Computed values

1. amorphous Al2O3 with 7.2 OH per nm², O atom (bonded to C and Si; one of 3 alike) of intact adsorbed Si(OEt)4, coverage 0.45 per nm²: r2SCAN ΔSCF on r2SCAN+rVV10 geometries (remark: not checked against measurements; one small patch, and a learned potential made the glass; the surface is metastable, as it has a lower form) O 1s core-level shift relative to O bonded to C and Si in gas-phase TEOS 0.46 eV, initial-state part of the O 1s shift (relative to O bonded to C and Si in gaseous Si(OEt)4) 1.11 eV, final-state (screening) part of the O 1s shift (relative to O bonded to C and Si in gaseous Si(OEt)4) -0.65 eV
2. SiO2(101) (α-cristobalite, 4.9 single silanols/nm²), reaction Sn-O-H* + ZnEt2 → Sn-O-ZnEt* + C2H6 (next cycle's ligand exchange; following O-H* + SnCl4 → O-SnCl3* + HCl and then O-SnCl3* + H2O → O-SnCl2(OH)* + HCl and then O-SnCl2(OH)* + H2O → O-SnCl(OH)2* + HCl and then O-SnCl(OH)2* + H2O → O-Sn(OH)3* + HCl; the grafted Sn is bonded to one O and one OH of the surface), 1.63 nm² cell: rev-vdW-DF2//r2SCAN+rVV10 (remark: not checked against measurements; the starting surface has a lower form) ΔE_ads of the pre-reaction complex (negative when bound) -0.66 eV, final-state energy with the by-product desorbed, referenced to the isolated reactants -1.34 eV, ΔE_rxn (separated reactants → separated products, best site found) -1.47 eV, pre-desorption reaction energy E_rxn (vs. separated reactants) -1.59 eV, energy change on desorption of the product molecule (adsorbed → gas) 0.24 eV
3. SiCl on the Si-terminated (110) surface of Mo3Si precovered with 14.8 F/nm², 1.35 nm² cell: r2SCAN+rVV10//rev-vdW-DF2 (remark: the same calculation in rev-vdW-DF2 missed its lab check on clean surfaces; the surface itself rearranges; the layer rearranges into a higher form than its reference, and a lower one may exist; the layer has a lower arrangement that the search missed; may include a further rebuilding of the surface) formation energy E_f with respect to gaseous SiH4, HCl and H2 -0.67 eV
4. zinc-blende Si0.5Ge0.5 (No. 216), vanadium in an interstitial position, an ordered alloy, charge +1, spin 2, about Td symmetry, nucleus: Si with 4 Ge at 2.40 Å, 4.62 Å from the atom with the most spin, mean of 12 alike: hybrid DFT (HSE06) (remark: the ground state is unsure; a mean over unlike nuclei or directions; the isotropic part lacks core polarization) A_iso(²⁹Si) -2.48 MHz, ²⁹Si anisotropic hyperfine parameter b (with A∥ = a + 2b) -0.10 MHz
5. (100) face of germanium in the 2×1 reconstruction, with each dimer passivated by one OH and one H and OH confined to one side of the row, etch step (*Ge)2(*GeH)Ge(OH) + HF(g) → (*Ge)(*GeH)GeF(OH) + *GeH (HF breaking the Ge-Ge back bond), at the Ge that starts bonded to O at 1.80, Ge at 2.44, Ge at 2.45 and Ge at 2.52 Å, whose 2.44 Å bond breaks, 1.28 nm² cell: transition-state theory on HSE06-D3(BJ)//r2SCAN+rVV10 with a ωB97M-V cluster correction (remark: r2SCAN+rVV10 missed its lab check on barriers) log10 of the forward rate per vacant site (s⁻¹) from the gas at a reactant partial pressure of 1 Torr and 250 °C -9.5, log10 of the forward rate per vacant site (s⁻¹) from the gas at a reactant partial pressure of 1 Torr and 600 °C -4.7, log10 of the forward rate constant (s⁻¹) at 25 °C, starting from the adsorbed reactant -19.8, log10 of the forward rate constant (s⁻¹) at 250 °C, starting from the adsorbed reactant -5.8, log10 of the forward rate constant (s⁻¹) at 600 °C, starting from the adsorbed reactant 1.7
6. free-standing wurtzite (P6_3mc) AlN(0001) slab with 7 cation layers, 2×2 cell, with 3 × (OH⁻ added on the positive face and H⁺ added on the negative face), doped with 1 Ga for Al per 33 Å² cell, dopants in the outermost cation layer at the polarization's positive face: r2SCAN+rVV10 (remark: not checked against measurements) average change in bond vectors upon doping, cation layer 7 counted from the polarization-positive face 0.00 angstrom
7. atomic O on the Si-terminated C49-TiSi2(021) surface, axes a < c < b, 1.2 O atoms/nm², most stable site: BEEF-vdW on rescaled rev-vdW-DF2 geometries (remark: the same calculation in rev-vdW-DF2 missed its lab check on pure metals; the real surface would probably be partly covered by its own adatoms) adsorption energy Ead of oxygen with μ_O = E(H2O) − E(H2) (gas-phase molecules, Ead < 0 exothermic) -1.20 eV
8. Si-terminated bare CoSi2(111) surface (outermost trilayer Si-Co-Si), Br atom (in Br3Ti; bonded to Ti, and to Si of the surface; one of 2 alike) of reacted TiBr4 (split into Br3Ti (on Co and Si) and Br (on Co and Si)), coverage 0.91 per nm²: RPBE ΔSCF on r2SCAN+rVV10 geometries (remark: its lab check passed, but had no case like this; other products may be lower) Br 3d5/2 binding energy (referenced to the Fermi level, calibrated to one measured line) 68.87 eV
9. In-Ga-O in the amorphous phase (In:Ga at. ratio 3:1), In atom (bonded to 6 O; 3.98 Å from the defect) at interstitial H (charge -1; as H on metal; nearest metals In at 1.8 Å, In at 2.1 Å, In at 2.8 Å, In at 2.9 Å and In at 3.5 Å): DFT (r2SCAN) (remark: such values missed their lab check, which had only other elements; a learned potential made the glass; usually not the lowest form at this charge) C_Q(¹¹⁵In) 183 MHz, quadrupolar asymmetry parameter ηQ 0.55
10. rutile TiO2 (P42/mnm), Ni on Ti's site, charge -2, spin 1, about D2h symmetry, nucleus: O with 3 Ti at 1.94 to 1.97 Å, 4.53 Å from the atom with the most spin, mean of 2 alike: hybrid DFT (HSE06) Fermi contact hyperfine coupling a_iso of ¹⁷O -0.33 MHz, ¹⁷O dipolar hyperfine coupling T (A∥ = a_iso + 2T) -0.25 MHz, eQV_zz/h at the ¹⁷O nucleus 1.66 MHz, electric field gradient asymmetry parameter 0.67, atomic spin population (Voronoi partitioning) 0.002 electrons
11. cubic boron monoarsenide, (Be(B)–C(As)) defect complex, in its lowest form at each charge: hybrid DFT (HSE06) (remark: the pair may not be bound; not checked against measurements) lowest eigenvalue of the elastic dipole tensor in charge state -2, with the Fermi level at the VBM (positive for lattice expansion) -10.9 eV, median eigenvalue of Pij for q = -2 and EF = Ev (positive = lattice expansion) -10.9 eV, largest principal value of the elastic dipole tensor in charge state -2 with the Fermi level at the VBM (positive for lattice expansion) -7.6 eV
12. w-aluminium nitride, (Sc(Al)–V(Al)) defect complex, net spin 3 μB at charge 0 and 2 μB at charge -1: hybrid DFT (HSE06) (remark: the spin is unsure) configuration-coordinate difference ΔQ between the q = 0 and q = -1 equilibrium geometries 1.66 amu^½ Å, largest shift in atomic position between the relaxed 0 and -1 charge states 0.17 angstrom
13. Zr(NMe2)4 adsorbed on GaN(0001), with OH on three in four of the top Ga atoms and H2O on the rest, coverage 0.95 per nm², intact: HSE06-D3//r2SCAN+rVV10 (remark: not checked against measurements; the slab has an unscreened polarization field; the surface is metastable, as it has a lower form; at best metastable, as a reacted form is lower in r2SCAN+rVV10) adsorption energy, defined as E(adsorbate/surface) − E(surface) − E(free adsorbate) -1.19 eV
14. surface reaction (CH3)3CNH2(ad) → CH3C(CH2)(CH3)NH2(ad) + H(ad) on ethylbenzene-modified Mo(110) (1.7 molecules nm⁻²), 1.75 nm² cell, PhEt: ethylbenzene: rev-vdW-DF2 (remark: this method missed its lab check on clean surfaces' barriers; the layer rearranges into a higher form than its reference, and a lower one may exist; the search may have missed a lower arrangement of the layer) intrinsic activation energy of the surface step, from the adsorbed reactant 0.87 eV
15. W (Im-3m), interstitial O, 108-site supercell: DFT (r2SCAN) (remark: not checked against measurements) site preference energy over off-center O in a vacant W site (any replaced atom returned to the bulk) 0.27 eV
16. O vacancy near the SiO2 interface on the polar faces of 4H-SiC (model 3), 3.2 Å into the amorphous SiO2 from interface 1, the Si face, (0001), of 4H-SiC against SiO2, at a site bonded to 2 Si: DFT (r2SCAN) (remark: one site in one model; shallow levels aren't counted) lowest-energy charge state throughout the 4H-SiC gap 0.00 e
17. dinickel silicide (No. 62), free-standing [100] NW (diameter 0.47 nm), 8 atoms per repeat, as Ni5Si3: DFT (r2SCAN) (remark: magnetic here, unlike the bulk, perhaps spuriously; functionals differ widely on its moments) electronic density of states at the Fermi energy, N(EF) 0.465 states/(eV atom)
18. amorphous As2Se3, one Ar atom, at one cell's bottleneck, centred 2.15 Å from the nearest atom of the undisturbed glass, closest contact Ar to Se 3.10 Å, at the transition state: r2SCAN+rVV10 (remark: a learned potential made the glass; one of the path's saddles is unconfirmed, so the barrier may be too low; a lower path may be missing; the top is approximate, as no saddle converged) highest harmonic frequency of the guest (host atoms fixed) 160 cm^-1, 2nd highest harmonic vibrational wavenumber of the guest in the rigid glass 130 cm^-1
19. monoclinic hafnium dioxide (No. 14), Tc substituting for Hf, charge +1, spin 1, about C1 symmetry, nucleus: Tc with 7 O at 1.93 to 2.15 Å, part of the defect and with the most spin: PBEsol on HSE06 geometries atomic spin population (Voronoi partitioning) 1.452 electrons
20. reaction Ni(acac)2* → Ni(CH3C(O)CHC(CH2)O)(acac)* + H* on Ni/Si-terminated NiSi(111) precovered with 3.9 I per nm², 1.54 nm² cell, acac: acetylacetonate: r2SCAN+rVV10//rev-vdW-DF2 (remark: the same calculation in rev-vdW-DF2 missed its lab check on clean surfaces' barriers; it binds differently on the clean surface) ΔETS relative to the clean surface (gas-phase reference for both) 1.60 eV
21. a-InGaZnO4 at a low density of 4.75 g/cm³, O atom (bonded to 2 In and 1 Ga; 3.30 Å from the defect) (the lower in coupling of 2 such) at an O vacancy (charge 0; the missing O was bonded to 2 In and 1 Ga; nearest metals In at 1.5 Å, Ga at 1.7 Å, Zn at 2.5 Å, In at 2.7 Å and Ga at 3.0 Å): DFT (r2SCAN) (remark: such values missed their lab check; a learned potential made the glass; includes a lasting rearrangement of the glass) nuclear quadrupole coupling constant C_Q of ¹⁷O 4.35 MHz, quadrupolar asymmetry parameter ηQ 0.30
22. pristine bixbyite-type In2O3(111), I atom (in H2ISi; bonded to Si) of reacted SiH2I2 (split into H2ISi (on O) and I (on In)), coverage 0.56 per nm²: r2SCAN+rVV10 (remark: other products may be lower) d(I–Si) 2.54 angstrom, perpendicular height above the outermost heavy atom of the adsorbate-free substrate 1.7 angstrom
23. the reaction Al(CH3)2Cl* → Al(CH3)Cl* + CH3* on Al-terminated θ-CuAl2(001) precovered with 2.2 dmap per nm², 1.83 nm² cell, dmap: 1-dimethylamino-2-propoxide: harmonic transition-state theory on r2SCAN+rVV10//rev-vdW-DF2 (remark: the same calculation in rev-vdW-DF2 missed its lab check on clean surfaces' barriers; the surface itself rearranges; the layer rearranges into a higher form than its reference, and a lower one may exist; getting through the layer probably has a higher barrier; may be too fast, as any rise to the separated fragments isn't counted) log10 k_fwd (s⁻¹) at 200 °C 2.2, log10 k_fwd (s⁻¹) at 300 °C 4.1, log10 k_fwd (s⁻¹) at 400 °C 5.4, log10 of the reactive sticking probability at 300 °C, assuming no blocking by the layer -1.5
24. added Nb atom in a-W2C, relaxed from the largest voids, mean over sites: RPBE on r2SCAN geometries (remark: not checked against measurements; a learned potential made the glass; an estimate, as the glass settled further at some sites) solution energy relative to bulk Nb 0.25 eV